Simulation summary

PdCuInBi in P3m1 by optB88-vdW → average volume per atom 21.8 Å3/atom